First-principles data

With Boltzmann transport at a constant relaxation time (r2SCAN's bands fitted to HSE06's, with spin-orbit coupling), we obtain for AgBiTeSe (R3m) (temperature: 300, bands: hse06, doping: 20) a Seebeck coefficient at 300 K and an electron concentration of 10²⁰ cm⁻³ in the constant relaxation time approximation of -138 uV/K, a conductivity effective mass at an electron concentration of 10²⁰ cm⁻³ and 300 K of 0.29 m_e, a Fermi surface complexity factor at 300 K for an electron concentration of 10²⁰ cm⁻³ of 8.0, an n-type PF_max (300 K, τ = 10 fs) of 22.4 μW/(cm K²), a best-axis power factor S²σ at optimal electron doping at 300 K for a relaxation time of 10 fs of 24.4 μW/(cm K²) and a ratio of the maximum n-type power factor along the best axis to the worst-axis power factor at the same carrier concentration and 300 K of 1.1.
Calculations on BiCuSeTe (R3m) (temperature: 300, bands: hse06, doping: 20) with Boltzmann transport at a constant relaxation time (r2SCAN's bands fitted to HSE06's, with spin-orbit coupling) yield a Seebeck coefficient at 300 K and an electron concentration of 10²⁰ cm⁻³ in the constant relaxation time approximation of -37 uV/K, a conductivity effective mass at an electron concentration of 10²⁰ cm⁻³ and 300 K of 0.25 m_e, a Fermi surface complexity factor at 300 K for an electron concentration of 10²⁰ cm⁻³ of 1.1, an n-type PF_max (300 K, τ = 10 fs) of 1.8 μW/(cm K²), a best-axis power factor S²σ at optimal electron doping at 300 K for a relaxation time of 10 fs of 2.7 μW/(cm K²) and a ratio of the maximum n-type power factor along the best axis to the worst-axis power factor at the same carrier concentration and 300 K of 22.0.
Calculations on Hf4Te3Se5 (R3m) with Boltzmann transport at a constant relaxation time (r2SCAN's bands fitted to HSE06's, with spin-orbit coupling) yield a Seebeck coefficient at 300 K and an electron concentration of 10²⁰ cm⁻³ in the constant relaxation time approximation of -70 uV/K, an inertial (conductivity) effective mass at 300 K with 10²⁰ holes/cm³ of 0.45 m_e, a constant-relaxation-time thermoelectric power for 10²⁰ holes/cm³ at 300 K of 52 uV/K, a ratio of the maximum n-type power factor along the best axis to the worst-axis power factor at the same carrier concentration and 300 K of 1.2, a best-to-worst-axis S²σ ratio at 300 K, at the hole concentration that maximizes the best-axis S²σ of 1.7 and a Fermi surface complexity factor at 300 K for an electron concentration of 10²⁰ cm⁻³ of 1.6.
With Boltzmann transport at a constant relaxation time (r2SCAN's bands fitted to HSE06's, with spin-orbit coupling), we obtain for Sr2LaGeN (Pnma) (temperature: 300, bands: hse06, doping: 20) a Seebeck coefficient at 300 K and an electron concentration of 10²⁰ cm⁻³ in the constant relaxation time approximation of -142 uV/K, a conductivity effective mass at an electron concentration of 10²⁰ cm⁻³ and 300 K of 0.67 m_e, a Fermi surface complexity factor at 300 K for an electron concentration of 10²⁰ cm⁻³ of 2.5, an n-type PF_max (300 K, τ = 10 fs) of 8.6 μW/(cm K²), a best-axis power factor S²σ at optimal electron doping at 300 K for a relaxation time of 10 fs of 12.5 μW/(cm K²) and a ratio of the maximum n-type power factor along the best axis to the worst-axis power factor at the same carrier concentration and 300 K of 4.2.